Q: What does r2SCAN+rVV10//rev-vdW-DF2 give for the reaction Al(Me-amd)(CH3)2* → Al(CH3)2* + Me-amd* on Al/Cu-terminated η2-CuAl(001) (axes b < c < a) (Me-amd: N,N'-dimethylacetamidinate) (remark: this method puts whole depositions too far uphill)?
A: The reaction energy (each species adsorbed separately) is -0.17 eV.

Task: estimate the PBEsol ΔSCF on r2SCAN+rVV10 geometries result for a Cl atom (bonded to 3 Co of the surface; one of 4 alike) of reacted GeCl4 (split into Ge (on Co) and 4 × Cl (on Co)) on bare Co(0001) surface (areal coverage of 1.19 per square nanometer) (remark: its lab check passed, but had no case like this; other products may be lower).
Answer: core-level Cl 2p3/2 binding energy (from the Fermi level, calibrated to one measured line) 198.66 eV

Task: estimate the r2SCAN result for a Zn atom (bonded to 4 O; 3.59 Å from the defect) at interstitial H (charge +1; as a hydroxyl; nearest metals Ga at 2.3 Å, Zn at 2.6 Å, Zn at 2.6 Å, Ga at 3.0 Å and Zn at 3.3 Å) in amorphous oxide of Ga and Zn in the atomic ratio 2:1 (remark: such values missed their lab check; a learned potential made the glass).
Answer: quadrupole coupling C_Q of ⁶⁷Zn -29.8 MHz and field-gradient asymmetry η 0.25

Task: estimate the RPBE result for Co diffusion along the Σ11 [1-10] symmetric tilt boundary with a (113) boundary plane in fcc Cu (remark: the same calculation in r2SCAN missed its lab check).
Answer: segregation energy from its most stable site in bulk Cu (negative if bound) 0.00 eV

Q: What does HSE06 give for V_O near the interface of orthorhombic Hf0.5Zr0.5O2 with its (100) face on amorphous Al2O3 (in orthorhombic Hf0.5Zr0.5O2, 4.6 Å from interface 2, at a mixed 1Hf/2Zr coordinated site) (remark: one site in one model; this method missed its lab check)?
A: The transition level above valence band of amorphous Al2O3 (+1/0) is 3.52 eV, the transition level below conduction band of amorphous Al2O3 (+1/0) is 1.91 eV, the transition level above valence band of orthorhombic Hf0.5Zr0.5O2 (0/-2) is 5.14 eV, the transition level below conduction band of orthorhombic Hf0.5Zr0.5O2 (0/-2) is 0.43 eV, the transition level above valence band of amorphous Al2O3 (0/-2) is 4.57 eV and the transition level below conduction band of amorphous Al2O3 (0/-2) is 0.87 eV.

Task: estimate the harmonic transition-state theory on r2SCAN+rVV10//rev-vdW-DF2 result for the reaction MoO2Cl2* → MoO2Cl* + Cl* on Si-terminated Mo3Si(110) precovered with 7.4 CH3 per nm² (1.35 nm² cell) (remark: the same calculation in rev-vdW-DF2 missed its lab check on clean surfaces' barriers; the layer has a lower arrangement that the search missed; the saddle has no imaginary mode on a rigid slab; the surface itself rearranges; the layer rearranges into a higher form than its reference, and a lower one may exist; may be too fast, as any rise to the separated fragments isn't counted).
Answer: log10 of the reaction probability per collision from the gas (300 °C, if the layer doesn't block it) -0.1

Q: What does r2SCAN give for an O atom (bonded to 1 Ga and 3 Zn; 3.67 Å from the defect) at an O vacancy (charge +2; the missing O was bonded to 1 In and 3 Zn; nearest metals Zn at 2.2 Å, Zn at 2.2 Å, Zn at 2.3 Å, In at 2.4 Å and Zn at 3.0 Å) in amorphous In-Ga-Zn oxide (In:Ga:Zn = 1:3:6) (remark: such values missed their lab check; a learned potential made the glass; includes a lasting rearrangement of the glass)?
A: The quadrupole coupling C_Q of ¹⁷O is -1.87 MHz and the field-gradient asymmetry η is 0.29.

Q: What does harmonic transition-state theory on optB88-vdW//rev-vdW-DF2 give for Cl loss from SiCl4* to give SiCl3* and Cl* on the Si-terminated (10-12) facet of TaSi2 already carrying 15.7 F adatoms per nm² (slab cell with a surface area of 1.53 nm²) (remark: the same calculation in rev-vdW-DF2 missed its lab check on clean surfaces' barriers; the surface itself rearranges; the layer rearranges into a lower form than its reference; the layer has a lower arrangement that the search missed; the barrier may be far too high, as the path may not begin at the reactant's lowest pose; counts from the reactant's rearranged layer; the top may be too high, as its layer is in a higher form than the reactant's; the search may have missed a lower arrangement of the layer; may include a further rebuilding of the surface; may be too fast, as any rise to the separated fragments isn't counted)?
A: The log10 of the forward rate constant in s⁻¹ (200 °C) is -9.6, the log10 of the forward rate constant in s⁻¹ (300 °C) is -5.8 and the log10 of the forward rate constant in s⁻¹ (400 °C) is -3.2.

Q: What does binary-encounter-Bethe (BEB) theory on G0W0 levels//ωB97X-D3(BJ) give for gaseous RhMe3 (name: trimethylrhodium) (remark: not checked against measurements)?
A: The peak total electron-impact ionization cross section is 18.1 Å² and the electron energy at the peak of the ionization cross section is 70 eV.

Task: estimate the HSE06 result for V_O with extra F near the SiO2-on-4H-SiC(11-20) interface (in the amorphous SiO2, 0.6 Å away from interface 1) (remark: one site in one model).
Answer: net spin moment (charge state 0) 1 μB, length of the F atom's shortest bond, to Si (charge state 0) 1.598 Å, intrinsic atomic orbital (IAO) charge of the F atom (charge state 0) -0.51 e and largest Hirshfeld spin of one atom, on Si (charge state 0) 0.48 μB

Q: What does RPBE at r2SCAN's lattice give for a substitutional arsenic impurity complexed with a substitutional nitrogen impurity in carbon (space group Fd-3m, No. 227) (charge +1, Cs symmetry, atom: the defect's N, with 2 C and 1 As as neighbours)?
A: The single-atom (Einstein) wavenumber (stiffest axis, with all other atoms held) is 1035 cm-1.

Q: What does HSE06 on r2SCAN+rVV10 geometries give for Hf-doped 2H-WSe2 (P63/mmc) with 4.17% of W sites substituted (6.7×10²⁰ cm⁻³) (layered bulk, neutral dopants in a periodic supercell, undoped r2SCAN+rVV10 lattice parameters, without SOC) (remark: not checked against measurements; its carriers are neither clearly free nor bound; the valence band edge is ill-defined)?
A: The calculated mean energy of the impurity band in the gap (above the valence band edge) is 0.08 eV, the calculated bottom of the impurity band in the gap (above the valence band edge) is 0.04 eV, the calculated top of the impurity band in the gap (above the valence band edge) is 0.23 eV, the filling of the impurity band in the gap is 24 %, the share on Hf of the impurity band in the gap is 11 % and the share on Hf's neighbors of the impurity band in the gap is 11 %.

Q: What does DD-RSH-CAM give for a tin substitutional on aluminum in GaAl3P4 (space group P-43m, No. 215) (alloy with an ordered atomic arrangement) (remark: this method missed its lab check)?
A: The highest stable charge is 1 e and the lowest stable charge is 0.00 e.

Q: What does r2SCAN give for cobalt disilicide (space group Fm-3m, No. 225) (CaF2-type, under pure shear stress on (111) along [1-10]) (remark: not checked against measurements; in r2SCAN an instability sets in before the peak)?
A: The engineering shear strain at the peak stress is 36.8 %.

Task: estimate the PBEsol result for quicklime (space group Fm-3m, No. 225) ([100] tensile deformation with full transverse and shear relaxation).
Answer: true tensile stress (at 1% tensile strain) 1.92 GPa, true tensile stress (at 2.5% tensile strain) 4.36 GPa, true tensile stress (at 5% tensile strain) 7.48 GPa and true tensile stress (at 7.5% tensile strain) 9.64 GPa

Q: What does rev-vdW-DF2 give for atomic Cl adsorbed on Al/Co-terminated CoAl(110) precovered with 5.5 P per nm² (0.91 nm² cell)?
A: The shortest bond from adsorbate Cl to surface Al is 2.34 Å and the shortest bond from adsorbate Cl to surface Co is 2.35 Å.

Task: estimate the HSE06 result for an aluminum substitutional on lanthanum complexed with a fluorine substitutional on oxygen in hexagonal lanthana (space group P-3m1, No. 164) (charge 0, spin 1/2, on the O site with 6 La at a mean 2.73 Å, about C1 symmetry, nucleus: La with 6 O at 2.34 to 2.94 Å and 1 F at 2.72 Å, with the most spin) (remark: the cell is far too small for this state).
Answer: net spin on the atom (in its Voronoi cell) 0.136 electrons, net s spin on the atom (in its PAW sphere) 0.002 electrons, net p spin on the atom (in its PAW sphere) 0.006 electrons, net d spin on the atom (in its PAW sphere) 0.051 electrons and net f spin on the atom (in its PAW sphere) 0.012 electrons

Task: estimate the PBEsol on HSE06 geometries result for an O vacancy with added F (charge +1; 0.1 Å into the amorphous Al2O3 from the interface; nearest its centre are F at 0.0 Å, Al at 1.9 Å and Hf at 2.1 Å) in a stack of a-HfO2/a-Al2O3 stack (remark: atoms' shifts narrowly missed their lab check; one small model of the interface; includes a wider rearrangement of the stack; atoms move off their sites).
Answer: initial-state O 1s binding-energy shift caused by the defect (one atom 2.9 Å from the defect's centre) 0.16 eV, initial-state O 1s binding-energy shift caused by the defect (one atom 3.0 Å from the defect's centre) 0.12 eV, initial-state O 1s binding-energy shift caused by the defect (one atom 3.1 Å from the defect's centre) -0.52 eV, initial-state Al 2p binding-energy shift caused by the defect (one atom 3.1 Å from the defect's centre) 0.32 eV, initial-state Al 2p binding-energy shift caused by the defect (one atom 3.2 Å from the defect's centre) 0.07 eV and initial-state O 1s binding-energy shift caused by the defect (one atom 3.2 Å from the defect's centre) -0.78 eV

Q: What does RPBE//rev-vdW-DF2 give for the reaction Al(CH3)2Cl* → Al(CH3)Cl* + CH3* on Al-terminated Al3Ti(110) precovered with 3.6 CH3CH(CH3)O per nm² (1.4 nm² cell) (remark: the layer rearranges into a higher form than its reference, and a lower one may exist; no saddle, and the path may rise further)?
A: The energy of the proposed path's top relative to the gas-phase reactant is 1.59 eV.

Q: What does ωB97X-D3(BJ) give for the reactant complex of the gas-phase ligand exchange Ru(acac)3 + BH3 → RuH(acac)2 + BH2OC(CH3)(CHC(CH3)(O)) (doublet; acac: acetylacetonate)?
A: The Ru-O distance (bond that the reaction breaks) is 2.02 Å, the Ru-O Mayer bond order (bond that the reaction breaks) is 0.80, the B-H distance (bond that the reaction breaks) is 1.21 Å, the B-H Mayer bond order (bond that the reaction breaks) is 0.95, the Ru-H distance (bond that the reaction forms) is 3.02 Å and the Ru-H Mayer bond order (bond that the reaction forms) is 0.00.

Task: estimate the HISS result for interstitial O near SiO2 on Si-strained Si0.75Ge0.25(001) (3.7 Å into the amorphous SiO2 from interface 2, bonded to 1 O + 1 Si at charge 0, bonded to 2 Si at charge -2, Fermi level at the VBM of Si0.75Ge0.25, against O2 molecules) (remark: one site in one model; the defect moves or rebonds away from this site; not checked against measurements).
Answer: formation energy (charge -2) 2.40 eV

Q: What does ωB97X-D3(BJ) give for the gas-phase reaction GeH4 + (CH3)2NNH2 → GeH3NHN(CH3)2 + H2?
A: The reaction entropy at 298 K and 1 bar is -23.1 J/(mol K) and the zero-point contribution to the reaction enthalpy is -17.9 kJ/mol.

Q: What does optB88-vdW//rev-vdW-DF2 give for the elementary step AlBrCl2* → AlCl2* + Br* on D0₂₃-type ZrAl3(110) with Al termination (remark: the same calculation in rev-vdW-DF2 missed its lab check)?
A: The activation barrier from the adsorbed reactant is 0.08 eV and the energy of the transition state relative to the gas-phase reactant is -2.16 eV.

Task: estimate the r2SCAN result for an O atom (bonded to 3 In and 1 Ga; to 2 In and 1 Ga without the defect; 3.52 Å from the defect) at an O vacancy (charge +2; the missing O was bonded to 1 In and 2 Ga; nearest metals Ga at 2.0 Å, In at 2.0 Å, Ga at 3.0 Å, Ga at 3.1 Å and Ga at 3.5 Å) in amorphous In-Ga-Zn oxide (In:Ga:Zn = 2:3:1) (remark: not checked against measurements; a learned potential made the glass; without the cell's charged background, about 0.2 eV higher per unit of positive charge; with the core hole its sign may differ).
Answer: initial-state O 1s binding-energy shift (relative to its element's mean in the defect-free film) 0.52 eV and initial-state O 1s binding-energy shift (relative to the same atom without the defect) 0.45 eV

Task: estimate the r2SCAN ΔSCF on r2SCAN+rVV10 geometries result for a surface Mg atom (bonded to 5 O; 1.1 Å below the adsorbate-free surface's top heavy atom) beside intact adsorbed SiH2Cl2 on hydroxylated MgO(111) surface with 13.1 bridging OH groups per nm² (areal coverage of 1.09 per square nanometer) (remark: its lab check passed, but had no case like this; at best metastable, as a reacted form is lower; a bond of the surface opens).
Answer: core-level Mg 2p3/2 binding-energy shift (relative to the substrate's own line) 0.37 eV, initial-state part of the Mg 2p3/2 shift (relative to the substrate's own line) 0.23 eV and final-state (screening) part of the Mg 2p3/2 shift (relative to the substrate's own line) 0.14 eV

Task: estimate the PBE0-D3(BJ)//ωB97X-D3(BJ) result for the gas-phase protolysis MoH(CH3O)Cp2 + CH3OH → Mo(CH3O)2Cp2 + H2 (remark: the same calculation in ωB97M-V missed its lab check on transition metals' reaction enthalpies).
Answer: reaction enthalpy at 298 K 25.5 kJ/mol

Task: estimate the r2SCAN result for rocksalt-structured GaN with 8.33% of its cation sites taken by Li and 16.7% by Zr (fully relaxed, single Ga36Zr8Li4N48 SQS) (remark: the same calculation in r2SCAN+rVV10 missed its lab check).
Answer: energy relative to the wurtzite phase 521.7 meV per formula unit

Q: What does ωB97M-V//r2SCAN+rVV10 give for RuCp2 adsorbed on bare β-Si3N4(0001) (coverage 0.67 × 10¹⁴ cm⁻², molecular state) (remark: not checked against measurements; partly dissociated, with a bond stretched by over 18%; the surface is metastable, as it has a lower form)?
A: The adsorption energy (negative if bound) is -3.13 eV.

Q: What does HSE06-D3(BJ)//r2SCAN+rVV10 give for the etch step *Ta + *OH + HI(g) → *Ta-I + H2O(g) (HI turning OH into H2O) on amorphous Ta2O5 with 4.7 OH per nm² (at a site with one Ta that starts bonded to O at 1.86, O at 1.90, O at 1.93, O at 1.97, O at 2.16 and O at 2.17 Å, 1.27 nm² cell) (remark: not checked against measurements; one patch of a glass that a learned potential made; the surface is metastable, as it has a lower form)?
A: The adsorption energy before reaction (negative if bound) is -0.64 eV, the reaction energy (from the separated reactants to the separated products) is -0.45 eV, the reaction energy (from the separated reactants to the separated products, at the best site found) is -0.75 eV and the reaction energy (from the separated reactants to the adsorbed products, before desorption) is -0.59 eV.

Task: estimate the PBEsol result for a manganese interstitial in rhombohedral LAO (in the lowest-energy configuration along its migration path) (remark: rough, as the host's stress is far from linear; a rival form or path lies close; not checked against measurements).
Answer: relaxation volume (charge +2, Fermi level at the valence band top) 17.9 Å³ and relaxation volume (charge +2, Fermi level at the conduction band bottom) 15.5 Å³

Q: What does HSE06 (relaxed in HSE06) give for O_i in amorphous InGaZnO4 (at a site where it rests at charge 0 as a peroxide ion, with O bonded to Ga at 1.86 Å, and O bonded to Zn at 2.01 Å, In at 2.15 Å) (remark: a learned potential made the glass; not checked against measurements, and a related check on crystals missed; one site in one model; includes a lasting rearrangement of the glass)?
A: The transition level above valence band (0/-2) is 1.47 eV.

Task: estimate the r2SCAN+rVV10//rev-vdW-DF2 result for the surface reaction Mo(C6H6)2* → Mo(cyclo[CCHCHCHCHCH])(C6H6)* + H* on Mo(321) with a preadsorbed CO coverage of 6.6 per nm² (slab cell with a surface area of 1.67 nm²) (remark: the same calculation in rev-vdW-DF2 missed its lab check on clean surfaces' barriers).
Answer: energy of the transition state relative to the gas-phase reactant -2.99 eV